{"compound": "Cr5 O12 Y3", "space_group": "Ia-3d", "method": "SevenNet-0 (machine-learned potential)", "bulk modulus B_0 [GPa]": 134}
{"compound": "Au1 Sc2 Tl1", "space_group": "P4/mmm", "method": "HISS+SOC", "electronic density of states near the Fermi level (within about 0.2 eV) [states/eV per atom]": 0.411, "average v_F [10⁵ m/s]": 5.558}